DFT results

HSE06 predicts that monoclinic ordered SnSe₀.₇₅S₀.₂₅ [Cm] (remark: doubtful: it includes the strain energy of another functional's geometry) has an energy of mixing from SnSe and SnS in the Cmcm structure of 1.260 meV/atom.